With r2SCAN, we obtain for YFe2Al2 (space group I4/mmm) a mass density of 4.960 g/cc, a mean nearest-neighbour (NN) spacing of 2.480 angstrom, a cell parameter a of 4.060 angstrom, a cell parameter along the c axis of 10.34 angstrom and an average nearest-neighbor distance at the 5-coordinate Fe site of 2.455 angstrom.